[G0W0 from r2SCAN (with r2SCAN's spin-orbit coupling added)] Al2Ga4Te3S3 in #8: calculated direct bandgap E_g,dir (G0W0 with SOC) = 2.33 eV, smallest vertical gap minus band gap by single-shot GW including spin-orbit effects = 0.06 eV